Within TASK, N on O's site near the interface of amorphous Al2O3 on amorphous In3GaZn2O8 (6.9 Å into the amorphous In3GaZn2O8 from interface 1) (remark: one site in one model; the glass itself may hold the carrier; includes a wider rearrangement of the stack; the same calculation in HSE06 missed its lab check) is found to have a (+5/+3) charge transition level above the VBM of amorphous In<sub>3</sub>GaZn<sub>2</sub>O<sub>8</sub> of 0.47 eV and a (+3/-1) charge transition level above the VBM of amorphous In<sub>3</sub>GaZn<sub>2</sub>O<sub>8</sub> of 0.76 eV. near-interface Zn_Hf in an a-HfO<sub>2</sub>/a-In<sub>3</sub>GaZn<sub>2</sub>O<sub>8</sub> stack (1.7 Å from interface 2 in a-HfO<sub>2</sub>, coordinated by 6 O) was studied in HSE06 (remark: one site in one model; involves a charge at which the stack's own anions bond to each other; not converged with the cell's size; this method missed its lab check), where its (+2/0) charge transition level above the VBM of amorphous In<sub>3</sub>GaZn<sub>2</sub>O<sub>8</sub> equals 1.33 eV, its E<sub>CBM</sub>(a-In<sub>3</sub>GaZn<sub>2</sub>O<sub>8</sub>) − ε(+2/0) equals 0.94 eV, its (+2/0) charge transition level above the VBM of amorphous HfO<sub>2</sub> equals 1.27 eV, its E<sub>CBM</sub>(a-HfO<sub>2</sub>) − ε(+2/0) equals 4.28 eV, its (0/-2) charge transition level above the VBM of amorphous In<sub>3</sub>GaZn<sub>2</sub>O<sub>8</sub> equals 1.69 eV and its E<sub>CBM</sub>(a-In<sub>3</sub>GaZn<sub>2</sub>O<sub>8</sub>) − ε(0/-2) equals 0.57 eV.